substitutional Li on the Al site at the 180° domain wall lying in the (11-20) plane of wurtzite AlN, armchair inversion domain boundary, supercell charge -2, wall cross-section 107 Å² per defect, wall advancing without bending
functional: PBEsol on r2SCAN+rVV10 geometries
remark: not checked against measurements; uncorrected for its images' field, which can attract the wall
barrier to the wall stepping through the defect in the more favourable direction: 1.556 eV
Ea for the wall step through the defect, harder direction: 1.556 eV
overall energy barrier for the domain wall to pass the defect, easier direction: 2.005 eV
overall migration barrier of the domain wall past the defect in the harder direction: 2.005 eV

La in place of Hf paired with a vacancy of O at the 180° domain wall on (010) in polar orthorhombic (Pca21) Hf0.5Zr0.5O2, with the tetragonal pattern reversed and the polar layers in register, which is locally Pbca, cations ordered in planes that alternate along c, charge +1, defect at (0, 0, 0) and (-0.25, -0.25, -0.25) of the non-polar parent's cell, 3-fold O site, one defect per 53 Å² of wall, wall moving with oxygen crossing the cation plane
functional: HSE06 on r2SCAN+rVV10 geometries
remark: not checked against measurements; uncorrected for its images' field, which can attract the wall
barrier to the wall stepping through the defect in the more favourable direction: 0.731 eV
Ea for the wall step through the defect, harder direction: 1.948 eV
overall energy barrier for the domain wall to pass the defect, easier direction: 0.972 eV
overall migration barrier of the domain wall past the defect in the harder direction: 2.156 eV